Computed values

When the etch step *Ti + *OH + HCl(g) → *Ti-Cl + H2O(g) (HCl turning OH into H2O; once the site has reacted with 1 HCl) on adsorbate-free rutile-type TiO₂(110) (1.15 nm^2 surface supercell) is calculated with r²SCAN+rVV10 (remark: not checked against measurements; a better way to the gas may need less; sensitive to the slab's thickness), the product desorption energy is 1.94 eV.

We ran r²SCAN+rVV10 on the XeF₂/RuAl(110) adsorption system with a bare substrate (coverage 1.00 per nm², reacted: split into Xe (on Ru), F (on Al) and F (on Al and Ru), 2 Xe-F bonds opened) and found that its change in nonlocal dispersion energy on adsorption is -0.31 eV.

We ran r²SCAN+rVV10 on the reaction SiCl2(g) → SiCl2* (addition to dangling bonds; the Si atom bridges the two sites) at the two atoms of one dimer (bare Si and bare Si) on otherwise H-saturated Si(001)(2×1) (periodic surface cell, 2.36 nm²) and found that its Si-Si distance at the transition state (a bond that the reaction forms, shorter of two) is 2.34 Å, its Si-Si distance at the transition state (a bond that the reaction forms, longer of two) is 2.60 Å and its lower bound on the size of the imaginary frequency along the reaction coordinate at the TS is 162 1/cm.

We ran RPBE//r²SCAN+rVV10 on the etch step *WBr3 + *Br → WBr4(g) (the W is an adatom, and takes Br from the terrace) on W(110) with a terrace Br density of 3.5 per nm² (1.13 nm^2 surface supercell) (remark: not checked against measurements; the open-shell product is less sure) and found that its desorption energy of the gaseous product from its lowest adsorbed form found is 3.22 eV.

We ran LAK on r²SCAN geometries on a Zn atom (bonded to 5 O; 2.98 Å from the defect) at an O vacancy holding two H (charge +2; as one H on metal and a hydroxyl; the missing O was bonded to 3 In and 1 Ga; nearest metals In at 2.1 Å, In at 2.2 Å, Ga at 2.3 Å, In at 2.4 Å and Ga at 3.4 Å) in amorphous InGaZnO₄ (remark: such values missed their lab check; a learned potential made the glass) and found that its nuclear quadrupole coupling constant C_Q of ⁶⁷Zn is -12.4 MHz.

We ran DFT-r2SCAN on Ru₅Ta₃B₂ in #127 and found that its cell length a is 9.395 Å and its c-axis length is 2.995 Å.

We ran DFT-PBEsol on 3-atom Au cluster on the Ir(111) surface (best structure from the search, no reaction with the substrate) (remark: the same calculation in r2SCAN+rVV10 missed its lab check) and found that its energy released per atom when isolated adatoms aggregate into the cluster (positive if exothermic) is 0.15 eV, its detachment energy of one atom to an isolated adatom is 0.26 eV, its E_form per atom (vs. bulk metal) is 0.22 eV and its binding energy per atom relative to free atoms (positive = bound) is 3.51 eV.

When the band of the antisymmetric Si-C stretch of CH3 bonded to Si (mixed with the rock of CH3 bonded to Si; 2 modes per cell) at the reacting site after the step O-H* + SiMe3(NMe2) → O-SiMe3* + HNMe2 on hydroxylated α-Al₂O₃(0001) with a bridging OH density of 15.3 nm⁻² (supercell cross-section 1.4 nm²) is calculated with rev-vdW-DF2 (remark: not checked against measurements; the product may have lower forms), the infrared intensity per cell for polarization perpendicular to the surface is 9.9 km/mol.